We ran r²SCAN on a Ga atom (bonded to 4 O; 2.50 Å from the defect) at interstitial H (charge -1; as a hydroxyl; nearest metals Ga at 2.5 Å, In at 2.7 Å, In at 2.9 Å, In at 2.9 Å and Zn at 3.0 Å) in InGaZnO₄ in the amorphous phase (remark: not checked against measurements; a learned potential made the glass; it may ionize in a larger cell; metals trap two of the electrons, and in HSE06 such forms are almost never as stable as charge +1; includes a lasting rearrangement of the glass; without the cell's charged background, about 0.2 eV higher per unit of positive charge; with the core hole its sign may differ) and found that its initial-state Ga 1s core-level binding energy shift relative to the Ga average in the defect-free film is 0.42 eV and its initial-state contribution to the Ga 1s binding energy shift, referenced to the same atom with no defect present is 0.27 eV.